Calculated properties

At the HISS level, an N dangling bond (backed by two Si) with O in place of the N near the interface of SiO2 on Si3N4 (d_int = 0.4 Å (in a-Si3N4, from interface #1)) (remark: one site in one model; shallow levels aren't counted) shows a stable charge state q for any E_F in the a-Si3N4 gap of 0.00 e.